Task: estimate the vdW-DF2 result for Cu₂UP₂O₁₀ (C2/m).
Answer: highest spin moment of any atom 0.619 μB

Q: What does HSE06 give for N substituting for O (site 3 of 8) in Ti₃SeO₈ (P1) (1 in 24)?
A: The length of lattice vector a is 5.082 Å, the b lattice parameter is 5.358 Å, the lattice constant c is 6.223 Å, the avg. dopant–NN distance (2 neighbors) is 1.923 Å and the volume change per atom is 0.054 %.

Task: estimate the r2SCAN result for the (100) facet of titanium vanadium oxide (TiVO₄) (Pmma) (7.6 Å film).
Answer: work function Φ 5.12 eV

Q: What does LDA give for N substituting for C in tantalum zinc carbide (Ta₃ZnC₂) (P6₃/mmc) (1 in 16)?
A: The mean density of states in a window of roughly ±0.4 eV centred on EF is 0.421 states/eV per atom.

Task: estimate the N12 result for Ga₇InP₆As₂ (Cm).
Answer: formation energy -0.37 eV per atom

Task: estimate the rVV10 result for a freestanding sheet of mercury vanadium oxide (HgVO₃) (P-1) (2 layers).
Answer: EA 5.79 eV

Q: What does r2SCAN give for francium rubidium niobium telluride (Fr₂RbNbTe₄) (I-42m)?
A: The formation energy is -0.97 eV per atom.

Q: What does PBEsol give for the Al₂Ge₂O₇(001) surface (C2/c) (4.6 Å film)?
A: The calculated band-gap energy is 3.22 eV.

Q: What does PBEsol give for CoGe₂ (cobalt digermanide) (C2/m)?
A: The mean density of states in a window of roughly ±0.2 eV centred on EF is 0.464 states/eV per atom.

Q: What does MACE-MPA-0 (machine-learned potential) give for Cr₂LaSiGeC (P4mm)?
A: The mean atomic volume is 15.1 Å^3/atom.

Task: estimate the SG4 result for Ta substituting for Ir in Ir-Al compound IrAl₃ (P6₃/mmc) (25% Ta).
Answer: mean density of states in a window of roughly ±0.4 eV centred on EF 0.295 states/eV per atom

Q: What does MS0 give for a sheet of BiSb3S3Te3?
A: The ionisation energy is 5.18 eV.

Task: estimate the r2SCAN result for a freestanding sheet of PbGe₂Br₆ (C2/m) (3 layers).
Answer: ionisation energy 6.72 eV

Q: What does r²SCAN+SOC give for a neutral Ga vacancy (next to 2 N) in InGa2N2As (Imm2) (30-atom cell)?
A: The mean density of states in a window of roughly ±0.4 eV centred on EF is 0.092 states/eV per atom.

Q: What does revPBE0 give for MgCs₂BrCl₃ (Immm)?
A: The polycrystalline shear wave velocity is 1.516 km/s and the θD from the mean sound velocity is 153.1 K.

Q: What does r2SCAN give for the (101) surface of Hf5Te4 (I4/m) (10.5 Å film)?
A: The mean density of states in a window of roughly ±0.2 eV centred on EF is 0.596 states/eV per atom.